Relaxed structures from a DFT study of these cases:
- a Si dangling bond (backed by three Si, a centre of the Pb family) with added OH near the interface of SiO2 on Si(110)
- a Si dangling bond (backed by three Si, a centre of the Pb family) near the interface of SiO2 on Si(110)

They can include metastable forms and reference structures, such as a clean host or a free molecule. Learned potentials proposed many of the starting structures, and made any amorphous part.

A periodic cell (H6O74Si152), relaxed in r2SCAN:
232
Lattice="10.8886 0 0 0 11.5491 0 -0.1241 0.8352 31.0585" pbc="T T T"
Si 1.529 4.088 0.525
Si 7.947 2.179 0.649
Si 1.435 0.329 0.664
Si 2.862 6.04 0.669
Si 7.969 6.104 0.653
Si 1.425 7.889 0.668
Si 2.663 9.896 0.719
Si 6.661 0.233 0.825
Si 2.891 2.175 0.77
Si 6.683 4.148 0.845
Si 8.072 9.932 0.812
Si 6.688 8.043 0.878
Si 0.043 4.126 2.438
Si 10.86 0.318 2.532
Si 9.498 2.233 2.46
Si 9.527 6.046 2.458
Si -0.001 7.966 2.563
Si 9.534 9.909 2.63
Si 5.328 0.247 2.729
Si 4.065 6.046 2.69
Si 3.966 9.883 2.695
Si 4.046 2.212 2.784
Si 5.398 4.125 2.775
Si 5.366 8.004 2.78
Si 1.285 0.293 4.519
Si 8.164 2.208 4.457
Si 1.289 4.136 4.479
Si 8.181 6.049 4.459
Si 1.296 7.97 4.542
Si 6.8 0.276 4.552
Si 2.635 2.213 4.618
Si 6.82 4.133 4.601
Si 2.654 6.051 4.557
Si 6.816 7.975 4.6
Si 2.624 9.907 4.591
Si 8.166 9.904 4.557
Si 9.486 2.203 6.42
Si 10.84 4.132 6.424
Si 9.487 6.056 6.43
Si 5.418 0.283 6.468
Si 10.844 0.283 6.462
Si 4.05 2.209 6.495
Si 5.421 4.132 6.493
Si 4.049 6.052 6.463
Si 5.416 7.977 6.495
Si 10.844 7.975 6.475
Si 4.047 9.907 6.475
Si 9.495 9.905 6.49
Si 1.333 0.28 8.383
Si 6.763 0.28 8.397
Si 2.691 2.207 8.408
Si 8.125 2.206 8.355
Si 1.326 4.13 8.354
Si 6.767 4.131 8.413
Si 2.692 6.053 8.386
Si 8.122 6.058 8.362
Si 1.334 7.978 8.392
Si 6.761 7.98 8.423
Si 2.696 9.904 8.408
Si 8.123 9.904 8.402
Si -0.034 0.277 10.306
Si 5.405 0.279 10.322
Si 4.044 2.205 10.332
Si 9.492 2.202 10.277
Si -0.039 4.133 10.278
Si 5.406 4.13 10.333
Si 4.047 6.056 10.315
Si 9.491 6.06 10.281
Si -0.028 7.98 10.32
Si 4.046 9.903 10.344
Si 9.498 9.901 10.313
Si 5.408 7.981 10.352
Si 2.668 2.203 12.239
Si 8.13 2.2 12.201
Si 1.318 4.137 12.208
Si 6.776 4.131 12.244
Si 2.686 6.058 12.231
Si 8.135 6.06 12.21
Si 8.146 9.901 12.238
Si 1.318 11.821 12.242
Si 6.776 11.816 12.233
Si 1.323 7.982 12.261
Si 6.774 7.989 12.279
Si 2.686 9.905 12.275
Si 4.057 2.186 14.133
Si 9.507 2.196 14.104
Si -0.039 4.127 14.13
Si 4.071 6.072 14.136
Si 9.488 6.064 14.13
Si 5.399 4.117 14.158
Si -0.032 7.98 14.198
Si 5.405 7.999 14.213
Si 4.025 9.908 14.227
Si 9.487 9.895 14.175
Si -0.034 11.82 14.173
Si 5.407 11.825 14.15
Si 8.195 2.202 16.035
Si 1.446 4.108 15.96
Si 2.703 6.068 16.031
Si 8.059 6.055 15.996
Si 2.758 2.166 16.076
Si 6.77 4.097 16.067
Si 8.068 9.909 16.059
Si 1.311 11.85 16.116
Si 6.77 11.856 16.063
Si 1.289 7.97 16.165
Si 6.693 7.992 16.196
Si 2.659 9.901 16.183
Si 9.486 5.941 17.817
Si 9.617 2.328 17.936
Si 0.154 4.193 17.856
Si 4.106 2.183 18.023
Si 5.439 4.113 18.023
Si 4.014 5.989 17.97
Si 10.672 7.961 18.017
Si 9.408 9.96 17.962
Si 5.445 11.799 18.009
Si -0.061 11.822 18.052
Si 5.273 7.94 18.163
Si 3.979 9.976 18.171
O 8.572 2.763 19.142
O 8.579 5.518 19.139
H 3.2 2.188 19.211
O 0.98 4.338 19.293
O 3.066 5.961 19.315
O 6.421 11.709 19.336
O 6.354 4.139 19.405
O 8.521 10.081 19.355
O 0.844 11.608 19.415
O 6.08 7.663 19.594
O 3.117 10.288 19.557
Si 7.94 4.143 19.72
Si 1.883 5.331 20.207
Si 0.267 7.921 20.305
Si 7.423 10.843 20.258
Si 1.754 10.661 20.369
O 1.013 6.557 20.802
O 1.049 9.265 20.771
H 9.828 7.948 20.948
Si 6.099 8.18 21.121
O 6.65 9.702 21.106
O 8.276 4.124 21.276
O 8.089 11.884 21.3
O 2.494 4.496 21.434
O 1.949 11.463 21.748
O 4.617 8.219 21.79
O 6.97 7.2 22.095
O 4.951 3.981 22.346
O 3.101 2.098 22.391
Si 3.355 3.691 22.509
Si 8.723 4.598 22.734
Si 7.701 0.833 22.79
O 6.608 2.015 22.783
O 9.182 6.159 22.802
Si 2.083 0.977 22.957
O 9.965 3.719 23.247
Si 8.095 7.268 23.278
O 0.709 1.692 23.435
Si 6.076 3.413 23.38
Si 4.442 8.337 23.397
O 8.411 8.863 23.44
O 9.032 1.274 23.564
O 7.362 4.374 23.61
O 7.012 11.166 23.568
O 3.195 9.271 23.774
Si 10.209 2.29 23.972
O 2.927 4.091 24.029
O 4.131 6.862 24.01
O 5.815 8.928 24.04
Si 7.227 9.714 24.193
O 2.676 11.766 24.263
O 0.775 10.062 24.632
H 0.354 9.2 24.655
O 5.317 3.263 24.816
O 7.828 6.848 24.842
Si 2.373 10.254 24.766
Si 3.87 3.801 25.324
Si 3.613 6.69 25.539
O 10.118 2.531 25.579
O 2.013 6.973 25.632
O 7.604 9.927 25.751
O 10.3 7.156 25.903
O 9.078 4.887 26.139
O 3.993 5.223 26.1
Si 8.818 6.482 26.076
H 6.69 0.717 26.272
O 3.184 2.688 26.252
O 2.859 10.001 26.3
O 4.378 7.825 26.392
Si 0.814 7.02 26.712
Si 9.464 3.436 26.751
Si 6.78 10.896 26.774
O 5.312 10.279 26.945
Si 4.086 9.268 27.054
O 8.127 2.803 27.424
O 8.153 7.068 27.425
O 1.4 1.271 27.613
O 0.899 5.721 27.641
Si 2.665 2.268 27.712
O 1.009 8.272 27.702
O 10.489 3.562 28.003
O 7.476 10.872 28.231
O 9.869 12.013 28.353
O 3.836 1.511 28.527
O 2.192 3.603 28.51
O 9.667 9.409 28.492
Si 0.811 4.441 28.602
O 3.891 8.913 28.639
O 7.502 4.98 28.745
Si 7.468 3.38 28.791
Si 7.453 6.575 28.789
O 5.913 7.102 28.841
Si 0.543 12.101 28.775
O 5.911 2.983 28.856
Si 0.333 9.151 28.861
O 1.093 10.581 28.933
Si 8.928 10.798 28.886
Si 4.781 7.948 29.627
Si 4.845 2.071 29.657
H 3.578 10.347 29.767
O 8.3 2.895 30.11
O 0.567 4.868 30.143
O 8.291 7.058 30.101
O 0.651 1.312 30.202
O 0.446 8.477 30.323
O 3.747 6.975 30.404
O 5.711 0.966 30.451
O 8.851 10.866 30.494
O 3.506 10.991 30.483
O 5.53 8.943 30.647
O 3.986 2.946 30.713
H 5.595 5.028 30.773

A periodic cell (H6O74Si152), relaxed in HSE06:
232
Lattice="10.8886 0 0 0 11.5491 0 -0.1241 0.8352 31.0585" pbc="T T T"
Si 1.535 4.079 0.543
Si 1.462 0.32 0.679
Si 7.961 2.184 0.68
Si 2.87 6.029 0.7
Si 7.965 6.107 0.658
Si 1.445 7.888 0.683
Si 2.905 2.175 0.797
Si 2.692 9.891 0.76
Si 8.068 9.937 0.821
Si 6.665 0.246 0.858
Si 6.691 4.147 0.868
Si 6.675 8.048 0.868
Si 0.04 4.127 2.447
Si 10.874 0.305 2.54
Si 9.513 2.223 2.483
Si 9.522 6.049 2.471
Si 0.006 7.959 2.57
Si 9.541 9.899 2.635
Si 4.069 6.04 2.718
Si 3.976 9.885 2.739
Si 5.335 0.248 2.761
Si 4.058 2.213 2.808
Si 5.408 4.126 2.797
Si 5.37 7.999 2.786
Si 1.292 0.286 4.529
Si 8.176 2.203 4.473
Si 1.29 4.134 4.486
Si 8.188 6.045 4.472
Si 6.814 0.272 4.571
Si 2.635 2.211 4.629
Si 6.833 4.128 4.617
Si 2.656 6.047 4.576
Si 1.298 7.964 4.552
Si 6.825 7.971 4.604
Si 2.626 9.899 4.62
Si 8.176 9.899 4.563
Si 9.496 2.199 6.431
Si 10.846 4.128 6.431
Si 9.495 6.052 6.437
Si 5.424 0.279 6.477
Si 10.85 0.278 6.468
Si 4.056 2.205 6.5
Si 5.427 4.126 6.501
Si 4.058 6.046 6.473
Si 5.423 7.972 6.497
Si 10.85 7.97 6.483
Si 4.057 9.901 6.491
Si 9.504 9.899 6.494
Si 1.343 0.274 8.384
Si 6.772 0.275 8.401
Si 2.699 2.202 8.41
Si 8.132 2.2 8.359
Si 1.335 4.125 8.355
Si 6.775 4.125 8.416
Si 2.701 6.048 8.391
Si 8.128 6.052 8.363
Si 1.344 7.973 8.394
Si 6.769 7.975 8.423
Si 2.704 9.899 8.416
Si 8.129 9.899 8.402
Si 4.053 2.199 10.328
Si 9.502 2.197 10.274
Si -0.031 4.128 10.275
Si 5.413 4.125 10.33
Si 4.057 6.05 10.314
Si 9.5 6.054 10.276
Si -0.02 7.974 10.316
Si 5.417 7.975 10.35
Si 4.056 9.897 10.346
Si 9.507 9.895 10.308
Si -0.026 11.82 10.302
Si 5.413 11.822 10.322
Si 2.674 2.197 12.229
Si 8.138 2.194 12.194
Si 1.328 4.132 12.199
Si 6.786 4.126 12.235
Si 2.694 6.053 12.225
Si 8.143 6.054 12.2
Si 8.155 9.895 12.231
Si 1.328 11.813 12.232
Si 6.787 11.81 12.227
Si 1.333 7.976 12.253
Si 6.785 7.983 12.272
Si 2.695 9.899 12.27
Si 4.068 2.18 14.115
Si 9.52 2.19 14.089
Si -0.029 4.122 14.117
Si 5.406 4.112 14.142
Si 4.082 6.069 14.125
Si 9.499 6.06 14.113
Si 5.416 11.819 14.138
Si -0.022 7.975 14.185
Si 5.415 7.994 14.203
Si 4.036 9.902 14.217
Si 9.497 9.888 14.163
Si -0.025 11.813 14.158
Si 1.463 4.103 15.939
Si 8.207 2.197 16.015
Si 6.786 4.091 16.038
Si 2.714 6.065 16.018
Si 8.066 6.053 15.971
Si 8.075 9.903 16.042
Si 6.782 11.851 16.045
Si 2.772 2.161 16.054
Si 1.298 7.965 16.149
Si 1.326 11.846 16.093
Si 6.7 7.987 16.185
Si 2.667 9.895 16.166
Si 0.17 4.191 17.832
Si 9.497 5.934 17.786
Si 9.635 2.327 17.909
Si 9.417 9.963 17.942
Si 4.126 2.178 17.993
Si 5.461 4.104 17.991
Si 4.032 5.975 17.953
Si 10.672 7.958 17.992
Si -0.048 11.82 18.024
Si 5.457 11.79 17.989
Si 5.276 7.935 18.153
Si 3.983 9.975 18.153
O 8.602 2.759 19.121
O 8.591 5.506 19.102
H 3.223 2.19 19.181
O 0.989 4.337 19.268
O 3.096 5.919 19.3
O 8.54 10.098 19.336
O 6.425 11.694 19.316
O 6.378 4.122 19.367
O 0.854 11.611 19.384
O 3.124 10.301 19.534
O 6.079 7.665 19.585
Si 7.96 4.134 19.69
Si 1.897 5.319 20.186
Si 7.433 10.841 20.241
Si 0.282 7.916 20.275
Si 1.757 10.665 20.342
O 1.059 9.264 20.724
O 1.042 6.561 20.761
H 9.853 7.934 20.935
Si 6.11 8.178 21.111
O 6.672 9.692 21.083
O 8.293 4.127 21.245
O 8.084 11.882 21.29
O 2.481 4.488 21.427
O 1.924 11.456 21.729
O 4.629 8.224 21.777
O 6.976 7.202 22.09
O 4.931 3.947 22.326
O 3.064 2.086 22.366
Si 3.336 3.671 22.497
Si 8.711 4.59 22.711
Si 7.694 0.818 22.782
O 6.604 1.999 22.775
O 9.173 6.148 22.795
Si 2.055 0.964 22.941
O 9.937 3.702 23.242
Si 8.093 7.258 23.282
O 0.686 1.677 23.428
Si 6.064 3.398 23.357
Si 4.442 8.335 23.381
O 8.409 8.85 23.452
O 9.018 1.257 23.566
O 7.339 4.373 23.565
O 7.007 11.148 23.552
O 3.208 9.282 23.752
Si 10.189 2.278 23.97
O 2.923 4.064 24.02
O 4.099 6.862 23.978
O 5.817 8.909 24.027
Si 7.221 9.703 24.19
O 2.662 11.762 24.244
H 0.387 9.173 24.647
O 0.794 10.039 24.639
O 5.318 3.255 24.797
O 7.84 6.832 24.846
Si 2.39 10.249 24.759
Si 3.875 3.793 25.31
Si 3.611 6.689 25.515
O 10.102 2.526 25.576
O 2.015 6.965 25.649
O 7.583 9.928 25.746
O 10.304 7.13 25.922
O 9.064 4.873 26.148
O 4.001 5.221 26.066
Si 8.819 6.467 26.086
O 3.207 2.69 26.26
O 4.4 7.823 26.337
O 2.898 9.997 26.282
H 6.633 12.247 26.268
Si 0.818 7.024 26.731
Si 9.471 3.431 26.759
Si 6.77 10.886 26.783
O 5.329 10.237 27.024
Si 4.092 9.235 27.062
O 8.153 7.052 27.436
O 8.152 2.796 27.461
O 1.428 1.28 27.638
Si 2.688 2.28 27.722
O 0.913 5.749 27.686
O 0.998 8.293 27.696
O 10.515 3.577 27.988
O 7.512 10.899 28.214
O 9.899 12.025 28.38
O 3.86 1.541 28.546
O 2.211 3.62 28.504
O 9.684 9.422 28.531
Si 0.828 4.448 28.611
O 3.867 8.793 28.608
Si 7.498 3.377 28.827
O 7.528 4.973 28.774
Si 7.476 6.565 28.811
Si 0.573 12.104 28.794
O 5.945 2.981 28.906
O 5.943 7.088 28.899
Si 0.355 9.164 28.876
Si 8.947 10.816 28.897
O 1.11 10.588 28.953
Si 4.772 7.926 29.631
Si 4.857 2.086 29.687
O 8.325 2.901 30.149
O 8.32 7.044 30.12
O 0.682 1.309 30.223
O 0.586 4.846 30.16
O 0.483 8.483 30.333
H 4.352 10.455 30.444
O 5.7 0.967 30.491
O 3.789 6.954 30.468
O 8.829 10.889 30.501
O 3.535 10.96 30.523
O 5.497 8.988 30.632
O 3.995 2.958 30.738
H 5.606 5.008 30.797
